Formula, System, Method, Remark, Result
dissociation of adsorbed CH3OH into adsorbed CH3 and adsorbed OH on Ir(111) bearing 3.1 acetylacetonate ligands per nm², "1.61 nm² cell, acac: acetylacetonate", harmonic transition-state theory on RPBE//rev-vdW-DF2, "the layer has a lower arrangement that the search missed; the search may have missed a lower arrangement of the layer; only an estimate, as no saddle converged", "log10 of the forward rate constant in s⁻¹ at 200 °C -15.3; log10 of the forward rate constant in s⁻¹ at 300 °C -10.7; log10 of the forward rate constant in s⁻¹ at 400 °C -7.5; log10 γ (reaction probability per gas-phase collision with the surface, no blocking by the layer, 300 °C) -27.5"
amorphous In-Ga oxide (In:Ga = 2:1), "O atom (bonded to 3 In; 1.83 Å from the defect) at interstitial H (charge +1; as a hydroxyl; nearest metals In at 2.5 Å, In at 2.5 Å, In at 2.6 Å, In at 2.9 Å and Ga at 3.0 Å)", LAK on r2SCAN geometries, such values missed their lab check; a learned potential made the glass, ¹⁷O QCC (C_Q) 4.29 MHz